r2SCAN on HSE06 geometries predicts that the complex formed by substitutional B and a Cr interstitial (B_{Si}–Cr_{i}) in diamond cubic Si in Fd-3m, no. 227 (charge 0, spin 5/2, about C3v symmetry, nucleus: Si with 4 Si at 2.35 to 2.36 Å, 4.61 Å from the atom with the most spin, mean of 3 alike) has a net spin on the atom (in its Voronoi cell) of 0.010 electrons.
PBEsol on HSE06 geometries gives a vacancy of Si in Si2N2O in Cmc21 (charge -3, spin 1/2, about C1 symmetry, nucleus: Si with 1 O at 1.63 Å and 3 N at 1.65 to 1.74 Å, 1.65 Å from the atom with the most spin) a net spin on the atom (in its Voronoi cell) of 0.008 electrons.
DD-PBE0 on HSE06 geometries predicts that the complex formed by Hf-site Al and an O vacancy (Al_{Hf}–V_{O}) in m-HfO2 (charge +2, spin 1/2, on the O site with 3 Hf at a mean 2.08 Å, about C1 symmetry, nucleus: Hf with 6 O at 2.02 to 2.18 Å, 2.13 Å from the atom with the most spin) has a net spin on the atom (in its Voronoi cell) of -0.014 electrons.
DFT-HSE06 predicts that Si-site B (B_{Si}) in low quartz (SiO2) (charge 0, spin 1/2, about C1 symmetry, nucleus: Si with 4 O at 1.61 to 1.62 Å, 3.54 Å from the atom with the most spin) has a net spin on the atom (in its Voronoi cell) of 0.000 electrons.
r2SCAN on HSE06 geometries gives a vacancy of In next to a vacancy of P in zinc-blende InP in F-43m (charge -1, spin 1/2, about C3v symmetry, nucleus: In with 4 P at 2.56 to 2.58 Å, 4.01 Å from the atom with the most spin, mean of 6 alike) (remark: this charge is never the stable one) a net spin on the atom (in its Voronoi cell) of 0.005 electrons.
r2SCAN on HSE06 geometries gives O-site P (P_{O}) in β-Ga2O3 (charge +2, spin 1/2, on the O site with 3 Ga at a mean 1.91 Å, about C1 symmetry, nucleus: P with 1 O at 1.64 Å and 2 Ga at 2.24 to 2.38 Å, part of the defect and with the most spin) (remark: this charge is never the stable one) a net spin on the atom (in its Voronoi cell) of 0.575 electrons.
DFT-HSE06 gives the complex formed by O-site C and an O vacancy (C_{O}–V_{O}) in m-ZrO2 (charge -1, spin 1/2, on the O site with 4 Zr at a mean 2.21 Å and the O site with 3 Zr at a mean 2.09 Å, about C1 symmetry, nucleus: Zr with 6 O at 2.04 to 2.28 Å, with the most spin) a net spin on the atom (in its Voronoi cell) of 0.336 electrons, a net s spin on the atom (in its PAW sphere) of 0.031 electrons, a net p spin on the atom (in its PAW sphere) of 0.008 electrons, a net d spin on the atom (in its PAW sphere) of 0.136 electrons and a net f spin on the atom (in its PAW sphere) of 0.001 electrons.
PBEsol on HSE06 geometries predicts that Cr on Si's site in beta-Si3N4 in P63/m (charge +1, spin 1/2, about Cs symmetry, nucleus: Si with 4 N at 1.72 to 1.77 Å, 3.06 Å from the atom with the most spin) has a net spin on the atom (in its Voronoi cell) of 0.004 electrons.
DFT-HSE06 gives C-site B (B_{C}) in 4H-SiC (4H polytype, charge 0, spin 1/2, on the quasi-cubic site of C, about C1 symmetry, nucleus: Si with 4 C at 1.88 to 1.90 Å, 4.77 Å from the atom with the most spin, mean of 2 alike) a net spin on the atom (in its Voronoi cell) of 0.012 electrons, a net s spin on the atom (in its PAW sphere) of -0.001 electrons, a net p spin on the atom (in its PAW sphere) of 0.007 electrons and a net d spin on the atom (in its PAW sphere) of 0.005 electrons.
DD-PBE0 on HSE06 geometries predicts that Cu on Ti's site in rutile TiO2 in P42/mnm (charge -1, spin 1, about D2h symmetry, nucleus: Ti with 6 O at 1.92 to 2.00 Å, 3.54 Å from the atom with the most spin, mean of 4 alike) has a net spin on the atom (in its Voronoi cell) of 0.008 electrons.
r2SCAN on HSE06 geometries predicts that the complex formed by O-site N and O-site N (N_{O}–N_{O}) in α-Al2O3 in R-3c, no. 167 (charge +1, spin 1/2, about C1 symmetry, nucleus: Al with 5 O at 1.84 to 1.99 Å and 1 N at 1.93 Å, 1.93 Å from the atom with the most spin) has a net spin on the atom (in its Voronoi cell) of 0.000 electrons.
r2SCAN on HSE06 geometries gives the complex formed by a Ge vacancy and a F interstitial (V_{Ge}–F_{i}) in zincblende SiGe in F-43m, no. 216 (an ordered alloy, charge -1, spin 1, about Cs symmetry, nucleus: F with 1 Si at 1.63 Å, part of the defect, 2.84 Å from the atom with the most spin) a net spin on the atom (in its Voronoi cell) of 0.050 electrons.
DFT-HSE06 predicts that a vacancy of O in ZrSiO4 in I41/amd (charge -1, spin 1/2, about Cs symmetry, nucleus: Si with 3 O at 1.68 to 1.69 Å, 3.25 Å from the atom with the most spin) has a net spin on the atom (in its Voronoi cell) of 0.027 electrons, a net s spin on the atom (in its PAW sphere) of -0.005 electrons and a net d spin on the atom (in its PAW sphere) of 0.003 electrons.